First-principles data

BaNbO2N [P4mm] was studied in r2SCAN, where its enthalpy of formation equals -2.52 eV/atom.

LiAl(CN2)2 [C2/m] was studied in r2SCAN+rVV10, where its enthalpy of formation equals -0.66 eV/atom.

tetragonal Re2Ca3N6 [I4/mmm, tetragonal] was studied in PBEsol, where its enthalpy of formation equals -0.77 eV/atom.

Within r2SCAN, Cs3GaWO6 [C2] (no spin) is found to have an enthalpy of formation of -2.16 eV/atom.

Within r2SCAN, tetragonal Ni3LiO4 [I4/mmm, tetragonal] is found to have an enthalpy of formation of -1.33 eV/atom.

hexagonal ScNaI3 [P-6c2, hexagonal] was studied in r2SCAN+rVV10, where its enthalpy of formation equals -1.31 eV/atom.

V5Te4 [C2/m] was studied in r2SCAN, where its enthalpy of formation equals -0.54 eV/atom.

orthorhombic Bi2CaSb2O9 [Fmm2, orthorhombic] was studied in r2SCAN, where its enthalpy of formation equals -1.75 eV/atom.

orthorhombic PdCaAs [Pnma, orthorhombic] was studied in r2SCAN, where its enthalpy of formation equals -1.04 eV/atom.

rhombohedral InCu2Ba [R-3m, rhombohedral] was studied in PBEsol, where its enthalpy of formation equals -0.15 eV/atom.

rhombohedral Ta2CSe2 [R-3m, rhombohedral] was studied in optB86b-vdW, where its enthalpy of formation equals -0.80 eV/atom.

Within r2SCAN, hexagonal perovskite VBaS3 is found to have an enthalpy of formation of -1.63 eV/atom.